First-principles data

crystal & functional & remark & result \\
\hline
In0.25Al0.3125Ga0.4375As/In0.375Al0.5Ga0.125As on In0.25Al0.75As(001) & HSE06 + SOC & - & barrier height for electrons going from the first layer to the second layer 0.0844 eV; barrier height for holes going from the first layer to the second layer 0.0855 eV; calculated energy gap of the first layer 1.36 eV; calculated energy gap of the second layer 1.53 eV \\
InGaAs (31.25% In)/AlAsSb (25% Sb) heterojunction on GaAs(001) & HSE06 + SOC & - & barrier height for electrons going from the first layer to the second layer 0.337 eV; barrier height for holes going from the first layer to the second layer 0.191 eV; calculated energy gap of the first layer 0.878 eV; calculated energy gap of the second layer 1.41 eV \\
Al0.125Ga0.875N/Al0.75Ga0.25N on AlN(0001) & HSE06 + SOC & - & barrier height for electrons going from the first layer to the second layer 0.813 eV; calculated energy gap of the first layer 3.58 eV; calculated energy gap of the second layer 5.04 eV \\
LaInO3/SrSnO3 on SrSnO3(001) & a dielectric-dependent hybrid + SOC & this method failed a lab check: barrier for electrons & barrier height for electrons going from the first layer to the second layer -1.39 eV \\